compound, space group, theory, bulk modulus [GPa]
CoRuTa4, #123, SevenNet-0 (machine-learned potential), 176
ordered Ta0.5Nb0.5VO5, #75, PET-OMAD-S (machine-learned potential), 86